DFT results

Crystal  Symmetry  Case  Theory  Ionisation energy [eV]
Cu2SiS3(100)  Cmc2_1  -  DFT (r2SCAN)  5.3
La6WO12(0001)  R-3  -  DFT (r2SCAN)  5.5
Ca2V3O8  C2/m  (31-1) surface  r2SCAN+rVV10  4.4
Sr2(CN2)F2(311)  Cmce  -  r2SCAN+rVV10  4.3
NaLiS(001)  P4/nmm  -  DFT (r2SCAN)  3.8
MnSc2O4(100)  Fd-3m  -  r2SCAN+U  4.6
Ca5Ge3O11(01-1)  P-1  -  r2SCAN+rVV10  6.0
cesium strontium iodide(130)  Cmcm  -  DFT (r2SCAN)  5.8
pabstite (BaSnSi3O9)  -  (11-20) face  DFT (r2SCAN)  6.2
Mg2WO5(110)  Cmcm  -  DFT (r2SCAN)  6.7
Ag2HgGeSe2S2(010)  Pc  -  DFT (r2SCAN)  5.9
silver thiophosphate(010)  Pmn2_1  -  DFT (r2SCAN)  5.7